Computed values

Q: What does vdW-DF-cx give for ScAuO2 in R-3m?
A: The V/N is 13.7 Å^3/atom.

Q: What does AM05 give for trigonal Sc$_3$Te$_2$Se in P-3m1?
A: The V/N is 22.8 Å^3/atom.